DFT results

Q: What does r2SCAN+rVV10 give for initially bare monoclinic HfO2(-111), after replacing 6.9 O per nm² by 2 Br each (1.31 nm² cell) (remark: a rebuilt layer, which a real surface needn't reach)?
A: The shift of the vacuum level from the unmodified surface, relative to the potential deep in the slab is 2.04 eV.

Task: estimate the r2SCAN+rVV10 result for the reaction Cl* + H* → HCl(g) (recombinative desorption) at the two atoms of one dimer (Si-Cl and Si-H) on Si0.75Ge0.25(001)-(2×1) at the Si in-plane lattice parameter (ε = −1.0%), otherwise clean (2.36 nm² simulation cell) (remark: one random arrangement of the alloy).
Answer: zero-point correction to ΔE_rxn, to the separated products -0.08 eV

Task: estimate the rev-vdW-DF2 with HSE06 band edges result for W_Li in ferroelectric LiNbO3 (atoms exchanged with reservoirs of the pure elements) (remark: an unsure finite-size correction; not checked against measurements).
Answer: formation energy with the Fermi level at midgap -1.46 eV and favored charge state for the Fermi level at the gap center 5 e

Q: What does LAK on r2SCAN geometries give for a Ga atom (neighbours O at 1.81, 1.82 and 1.85 Å; nearest metal Zn at 3.08 Å; 2.2 Å from the defect) at an O vacancy (charge +1; the missing O was bonded to 2 Ga and 1 Zn; nearest metals Ga at 1.7 Å, Ga at 2.2 Å, Ga at 3.1 Å, Zn at 3.3 Å and Zn at 3.4 Å) in a-InGaZnO (In:Ga:Zn = 1:1:2) (remark: not checked against measurements; a learned potential made the glass; the isotropic part lacks core polarization; this form is never the stable one in HSE06)?
A: The ⁶⁹Ga Fermi-contact hyperfine constant is 625 MHz, the smallest-magnitude principal component of the ⁶⁹Ga HFC tensor is 584 MHz, the intermediate-magnitude principal value of the ⁶⁹Ga hyperfine tensor is 586 MHz and the principal ⁶⁹Ga hyperfine coupling constant of largest magnitude is 705 MHz.

Q: What does r2SCAN (VASP) give for Ga_Al at the (111) CTB in cubic Al (space group Fm-3m) (remark: this method missed its lab check)?
A: The change in fault energy per 1% of sites, estimated for a dilute random solid solution is -1.0 mJ/m².

Task: estimate the r2SCAN+rVV10 result for the reaction HfCpCl3 → C5H4Cl3Hf* + H* (by C-H scission; HfCpCl3 = trichloro(cyclopentadienyl)hafnium) on Pt (111), bare (1.07 nm² periodic slab model) (remark: this method missed its lab check on barriers; its electronic state is in doubt).
Answer: transition-state energy relative to the adsorbed state 0.71 eV and saddle-point energy relative to the isolated reactants -1.28 eV

Q: What does ωB97M-V//ωB97X-D3(BJ) give for electron-impact dissociative attachment of TaCl4(OH) gas forming TaCl3(OH) and Cl⁻ (remark: not checked against measurements)?
A: The 0 K thermochemical threshold energy is 0.16 eV.

Task: estimate the r2SCAN ΔSCF result for Y_Mg in MgO (magnesium oxide) (charge +1, atom: O with 5 Mg at 2.05 to 2.16 Å and 1 Y at 2.19 Å, 2.2 Å from the defect) (remark: such values missed their lab check).
Answer: ΔE_B(O 1s) relative to the perfect crystal 0.61 eV, O 1s initial-state CLS vs. defect-free bulk 0.79 eV and final-state contribution to the O 1s core-level shift relative to the perfect crystal -0.18 eV

Q: What does r2SCAN+rVV10 give for wurtzite Al0.75Sc0.25N with substitutional Mg on 6.25% of cations, charge-compensated by N vacancies on 2.08% of the N sublattice (0 GPa, Al33Sc12Mg3N47 quasirandom supercell, single configuration) (remark: this method missed its lab check)?
A: The electronic dielectric constant in the basal plane is 4.87 and the high-frequency relative permittivity ε_∞ along c is 5.15.

Q: What does PBEsol give for hexagonal PbTaSe2 (lead tantalum selenide) (space group P-6m2) (geometry optimized at the r²SCAN level) (remark: the lattice has imaginary phonons at 295 K in one or more functionals)?
A: The average Fermi velocity is 7.25 ×10⁵ m/s.

Q: What does LAK on r2SCAN geometries give for a Ga atom (neighbours O at 1.85, 1.89, 2.06 and 2.08 Å; H at 1.69 Å; nearest metal Zn at 2.88 Å; 1.69 Å from the defect) at an O vacancy holding one H (charge 0; as H on metal; the missing O was bonded to 2 In, 1 Ga and 1 Zn; nearest metals In at 1.7 Å, Zn at 1.9 Å, Ga at 2.5 Å, In at 2.7 Å and Zn at 3.9 Å) in amorphous In-Ga-Zn oxide (In:Ga:Zn = 1:2:1) (remark: not checked against measurements; a learned potential made the glass; the isotropic part lacks core polarization; this form is never the stable one in HSE06)?
A: The ⁶⁹Ga Fermi-contact hyperfine constant is 488 MHz, the smallest-magnitude principal component of the ⁶⁹Ga HFC tensor is 465 MHz, the intermediate-magnitude principal value of the ⁶⁹Ga hyperfine tensor is 468 MHz and the principal ⁶⁹Ga hyperfine coupling constant of largest magnitude is 530 MHz.

Q: What does r2SCAN give for diffusion of interstitial oxygen in hexagonal Os (space group P6_3/mmc) (remark: this method missed its lab check on diffusivities; reaching this path from the most stable site may cost more)?
A: The migration energy for three-dimensional diffusion excluding zero-point energy is 2.33 eV and the 3D migration energy barrier E_m with zero-point correction is 2.28 eV.

Task: estimate the r2SCAN result for the 16 O atoms (those within 4 Å of the defect) at an O vacancy holding two H (charge 0; as two H on metals; the missing O was bonded to 1 Ga and 3 Zn; nearest metals Ga at 1.8 Å, Zn at 2.0 Å, Zn at 2.2 Å, Zn at 2.2 Å and Ga at 3.0 Å) in amorphous In-Ga-Zn oxide (In:Ga:Zn = 1:3:2) (remark: not checked against measurements; a learned potential made the glass).
Answer: site-averaged initial-state O 1s CLBE shift relative to the same sites without the defect 0.17 eV

Task: estimate the ωB97M-V/SMD//B3LYP-D4 result for H2F3⁻-mediated Si–N bond breaking in the SiF3-NHSiH3 cluster model of silicon nitride in water (3 additional explicit water molecules, 1 M etchant, associative mechanism) (remark: this method missed its lab check; ωB97M-V's Si-N barriers are far below those from measured etch rates).
Answer: ΔG‡(25 °C, largest rise from reactants or any earlier minimum) 38.1 kJ/mol and log10 of the per-bond transition state theory rate in s⁻¹ at 25 °C in 1 M etchant 6.1

Q: What does ωB97M-V//ωB97X-D3(BJ) give for the gas-phase ion-pair formation e⁻ + Rh(acac)(C2H4)2 → Rh(acac)(C2H4)⁻ + C2H4⁺ + e⁻ (acac: acetylacetonato) (remark: not checked against measurements)?
A: The 0 K thermochemical threshold energy is 10.81 eV.

Q: What does HSE06 give for H_i–C_Al in alpha-Al2O3 (charge +1, spin 1/2, about C1 symmetry, nucleus: Al with 6 O at 1.76 to 2.17 Å, 3.14 Å from the atom with the most spin) (remark: this charge is never the stable one; the isotropic part lacks core polarization)?
A: The isotropic ²⁷Al HFCC is 13.6 MHz and the ²⁷Al dipolar hyperfine coupling b (A_∥ = a_iso + 2b) is 1.42 MHz.

Task: estimate the transition-state theory on r2SCAN+rVV10 result for one H2 molecule in amorphous-phase Al2SiO5 (at the bottleneck of one simulation cell, within a ring of 3 Al, 3 Si and 6 O, centered 1.74 Å from the nearest atom of the unperturbed glass, shortest contact H···O 2.06 Å) (remark: not checked against measurements; a learned potential made the glass; uncertain by an order of magnitude or more; a real film may be far more permeable).
Answer: log10 P at 25 °C for that cell (dilute-gas permeability P in mol/(m·s·Pa)) -29.9, log10 P at 200 °C for that cell (dilute-gas permeability P in mol/(m·s·Pa)) -23.8, log10 P at 400 °C for that cell (dilute-gas permeability P in mol/(m·s·Pa)) -20.7 and log10 P at 900 °C for that cell (dilute-gas permeability P in mol/(m·s·Pa)) -17.5

Task: estimate the scalar-relativistic r2SCAN result for a single gas-phase pair of neutral S and Br atoms (for the lowest state found, signed by the polarity of the bromine end).
Answer: electric dipole moment at an internuclear distance of 1.1 Å 0.93 D, electric dipole moment at an internuclear distance of 1.2 Å 0.95 D, electric dipole moment at an internuclear distance of 1.3 Å 1.02 D, electric dipole moment at an internuclear distance of 1.4 Å 1.10 D, electric dipole moment at an internuclear distance of 1.5 Å 1.16 D and electric dipole moment at an internuclear distance of 1.6 Å 1.17 D

Q: What does rev-vdW-DF2 give for the PH2 adsorbate on the Co/Si-terminated CoSi(100) facet?
A: The shortest adsorbate-to-substrate P–Co bond distance is 2.15 Å, the shortest adsorbate-to-substrate P–Si bond distance is 2.27 Å and the P–H bond length in the adsorbate is 1.42 Å.

Task: estimate the DLPNO-CCSD(T)/CBS//B3LYP-D4 plus ωB97M-V/SMD solvation result for the aqueous cleavage of the Si-N bond of Si(OH)2F-NHSiH3 (a cluster model of silicon nitride) by F⁻ (3 further explicit waters, etchant at 1 mol/L, associative path) (remark: this method missed its lab check; the change with temperature is unreliable; ωB97M-V's Si-N barriers are far below those from measured etch rates).
Answer: log10 of the per-bond transition state theory rate in s⁻¹ at 80 °C in 1 M etchant 1.8

Task: estimate the ωB97M-V//PBE0-D3(BJ) result for the gas-phase reaction GaMeCl2 → GaMeCl + Cl (remark: not checked against measurements).
Answer: BDE at 298 K 425.6 kJ/mol, Gibbs free energy of reaction at 298 K and 1 bar 386 kJ/mol, Gibbs free energy of reaction at 500 K and 1 bar 358 kJ/mol and Gibbs free energy of reaction at 700 K and 1 bar 331 kJ/mol

Task: estimate the PBEsol result for NiAl (space group Pm-3m) (under a constant hydrostatic pressure of 8 GPa, in tension along [111], other stresses relaxed, stress and strain counted from the hydrostatic state).
Answer: σ_true at 1% tensile strain 3.32 GPa, σ_true at 2.5% tensile strain 7.76 GPa, σ_true at 5% tensile strain 14.0 GPa, σ_true at 7.5% tensile strain 18.8 GPa, σ_true at 10% tensile strain 22.4 GPa and σ_true at 12.5% tensile strain 24.8 GPa

Q: What does r2SCAN give for an O atom (bonded to 3 In; 3.59 Å from the defect) at an O vacancy holding two H (charge +2; as one H on metal and a hydroxyl; the missing O was bonded to 1 In and 2 Ga; nearest metals In at 1.8 Å, Ga at 1.8 Å, Ga at 2.7 Å, Ga at 2.9 Å and Ga at 3.5 Å) in amorphous In-Ga-O with In:Ga = 3:1 (remark: such values missed their lab check; a learned potential made the glass)?
A: The nuclear quadrupole coupling constant C_Q of ¹⁷O is 2.65 MHz and the quadrupolar asymmetry parameter η_Q is 0.58.

Q: What does r2SCAN+rVV10 give for the reaction Nb-O + H2O → Nb-OH + H-O of one molecule with one Nb-O bond in amorphous Nb2O5 (at one 2 Å bond picked as typical, with the attacked Nb bonded to 6 O, and the leaving O to 2 Nb at an angle of 163° to the bond, with the molecule beside it, before it reacts) (remark: a learned potential made the glass; other bonds change too)?
A: The Bader atomic charge Q of the attacked niobium centre is 2.87 e, the Bader charge of the leaving oxygen is -1.13 e, the Bader effective charge of the O atom originating from the molecule is -1.30 e and the Bader charge on the transferred H atom is 0.68 e.

Q: What does transition-state theory on ωB97M-V//r2SCAN+rVV10 give for the reaction N-H* + MoO2Br2 → N-MoO2Br* + HBr on AlN(0001), with NH2 on three in four of the top Al atoms and NH3 on the rest (1.00 nm² cell, gas at 10 Pa) (remark: r2SCAN+rVV10 missed its lab check on sticking probabilities; the adsorbed by-product has given its proton to another atom; the polar slab has an unscreened field)?
A: The log10(k_−1/s⁻¹) for the reverse step at 250 °C is 10.4.

Q: What does rev-vdW-DF2 give for the band of the symmetric N-H stretch of NH2 bonded to Hf and Si (one mode per cell) at the reacting site after the step N-H* + HfCl4 → N-HfCl3* + HCl on α-cristobalite SiO2(101) surface with 4.9 NH2/nm² (slab model with a cell area of 1.6 nm²) (remark: one of several forms of this termination; the product may have lower forms)?
A: The bond length averaged over the stretching bonds is 1.035 Å.

Q: What does binary-encounter-Bethe (BEB) theory on Hartree-Fock orbitals with an ωB97M-V threshold give for gaseous C2HF5 (name: pentafluoroethane) (remark: not checked against measurements; its ionization threshold is unsure)?
A: The electron-impact ionisation rate coefficient for Maxwellian electrons at kT = 2 eV is 1.1e-17 m³/s, the electron-impact ionisation rate coefficient for Maxwellian electrons at kT = 3 eV is 1.9e-16 m³/s, the electron-impact ionisation rate coefficient for Maxwellian electrons at kT = 5 eV is 2.5e-15 m³/s and the electron-impact ionisation rate coefficient for Maxwellian electrons at kT = 10 eV is 2.5e-14 m³/s.

Task: estimate the r2SCAN+rVV10 result for the etch step *Mo + *F → MoF(g) (the Mo is an adatom, and takes F from the terrace) on Mo(110) with 0.9 F/nm² on the terrace (in-plane supercell area: 1.12 nm2).
Answer: Bader charge of the reacting F atom in the activated complex -0.74 e

Task: estimate the PBE0-D3(BJ)//ωB97X-D3(BJ) result for the gas-phase DEA reaction MoF2Cl4 + e⁻ → MoFCl4⁻ + F (remark: not checked against measurements).
Answer: 0 K thermochemical threshold energy -1.15 eV

Task: estimate the scalar-relativistic LDA result for a single gas-phase pair of neutral Cr and Ga atoms (different orbitals for different spins, lowest state found) (remark: unlike r2SCAN's).
Answer: difference between the numbers of majority- and minority-spin electrons at 1.6 Å 3

Q: What does PBEsol + Boltzmann transport give for fcc Cu(100) with one adsorbed S atom per cell (102 Å² surface cell) (remark: the same calculation in r2SCAN missed its lab check)?
A: The 1 - p (0 for a specular surface) is 0.390, the (ρ − ρ_bulk)·d per surface of a thick film is 4.47 μΩ cm nm, the non-specular (diffuse) scattering cross section per defect is 39.2 Å² and the defect contribution to resistivity times film thickness, relative to the clean surface and normalized to 1 defect/nm² is 4.50 μΩ cm nm.

Task: estimate the PBEsol + Landauer transport result for the fcc Cu(001) / 4 atomic planes of rock-salt TiN(001) / fcc Cu(001) junction (written from the bottom layer up, lattice-matched with 13:10:13 surface cells, strains up to 2.4%, close-packed rows misoriented by 15° at the lower interface and 15° at the upper) (remark: the same calculation in r2SCAN missed its lab check on sharp joins of pure metals; an idealized interface).
Answer: area-specific resistance 2.08 fΩ m², average reflection probability R 69.7 % and area-normalized Landauer conductance 0.3350 ×10¹⁵ S/m²